First-principles data

We ran transition-state theory on HSE06-D3(BJ)//r2SCAN+rVV10 on the reaction Ru(acac)2(CO)2 → Ru(acac)(CO)2* + acac* (Ru(acac)2(CO)2 = bis(acetylacetonato)dicarbonylruthenium) on amorphous Ta2O5 with 4.7 OH/nm² (1.27 nm² surface unit cell, gas-phase pressure of 10 Pa) (remark: r2SCAN+rVV10 missed its lab check on sticking probabilities; crowded by its periodic images; from a constrained structure, not a true saddle; one patch of a glass that a learned potential made; the slab has a lower form; with estimated vibrations) and found that its log k (base 10, k in s⁻¹) for the surface reaction from the adsorbed state at 250 °C is -3.5.
When the reaction Ta(N(CH3)2)2(NH3)* → Ta(HN(CH3)2)(N(CH3)2)(NH2)* on N-terminated ε-TaN(10-11) is calculated with optB88-vdW//rev-vdW-DF2 (remark: the same calculation in rev-vdW-DF2 missed its lab check), the intrinsic activation energy of the surface step, from the adsorbed reactant is 1.28 eV.
We ran DFT-r2SCAN on an In atom (bonded to 5 O; 3.84 Å from the defect) at an O vacancy holding one H (charge -1; as H on metal; the missing O was bonded to 1 In, 2 Ga and 1 Zn; nearest metals Zn at 1.8 Å, Ga at 2.2 Å, Ga at 2.4 Å, In at 2.5 Å and Ga at 2.9 Å) in amorphous InGaZnO4 (remark: such values missed their lab check, which had only other elements; a learned potential made the glass; it may ionize in a larger cell; metals trap two of the electrons, and in HSE06 such forms are almost never as stable as charge +1; includes a lasting rearrangement of the glass) and found that its ¹¹⁵In nuclear quadrupole coupling constant (C_Q) is 258 MHz and its asymmetry parameter η of the electric field gradient tensor is 0.44.
When substitutional N on the O site in B1 magnesium oxide (charge -1, atom: O with 6 Mg at 2.06 to 2.14 Å, 3.0 Å from the defect) is calculated with r2SCAN ΔSCF (remark: such values missed their lab check), the ΔBE(O 1s) vs. defect-free bulk is -0.54 eV, the initial-state term of ΔEB(O 1s) (defective minus perfect crystal) is -0.52 eV and the core-hole screening component of the oxygen 1s XPS chemical shift vs. the defect-free crystal is -0.02 eV.